Simulation summary

crystal; case; method; remark; thermochemical onset at 0 K [eV]
gas-phase dissociative ionization e⁻ + AlH2(OiPr) → AlH(OiPr)⁺ + H + 2 e⁻; -; B2GP-PLYP-D3(BJ)//ωB97X-D3(BJ); not checked against measurements; 10.13
gas-phase dissociative ionization e⁻ + IrCp(CO)(SMe2) → IrCp(CO)⁺ + Me2S + 2 e⁻; -; PBE0-D3(BJ)//ωB97X-D3(BJ); not checked against measurements; 9.14
the gas-phase dissociative ionization e⁻ + CS2 → CS + S⁺ + 2 e⁻; -; B2GP-PLYP-D3(BJ)//ωB97X-D3(BJ); not checked against measurements; 14.94
the gas-phase dissociative electron attachment e⁻ + Si3Cl8 → SiCl3SiClSiCl3⁻ + Cl; parent molecule: octachlorotrisilane; B2GP-PLYP-D3(BJ)//ωB97X-D3(BJ); not checked against measurements; 0.99
the gas-phase dissociative electron attachment e⁻ + Sn(CH2SiMe3)Cl3 → Sn(CH2SiMe3)Cl2 + Cl⁻; -; ωB97M-V//ωB97X-D3(BJ); not checked against measurements; 0.19
SiH₃⁺ + Se(SiH₃) + 2e⁻ fragmentation channel of gas-phase Se(SiH₃)₂ under electron impact; -; CCSD(T)//ωB97X-D3(BJ); not checked against measurements; 11.34
gas-phase dissociative ionization e⁻ + ZnH(OSiMe3) → ZnH + OSiMe3⁺ (rearranged) + 2 e⁻; -; B2GP-PLYP-D3(BJ)//ωB97X-D3(BJ); not checked against measurements; 10.59
RuCl₂⁻ + NH₂ channel of dissociative attachment to RuCl₂(NH₂) in the gas phase; -; B2GP-PLYP-D3(BJ)//ωB97X-D3(BJ); not checked against measurements; -0.36
gas-phase reaction e + AlF₃ → AlF₂ + F⁺ + 2e; -; ωB97M-V//ωB97X-D3(BJ); not checked against measurements; 24.07
reaction Ge(SiH₃)₃(g) + e⁻ → Ge(SiH₃)₂⁻(g) + SiH₃⁺(g) + e⁻; -; PBE0-D3(BJ)//ωB97X-D3(BJ); not checked against measurements; 8.59
gas-phase DEA channel ZrCl₂(OH)₂ + e⁻ → ZrCl₂(OH) + OH⁻; -; ωB97M-V//ωB97X-D3(BJ); not checked against measurements; 3.67
the gas-phase dissociative ionization e⁻ + GaF3(py) → GaF3 + pyridine⁺ + 2 e⁻; py: pyridine; B2GP-PLYP-D3(BJ)//ωB97X-D3(BJ); not checked against measurements; 10.93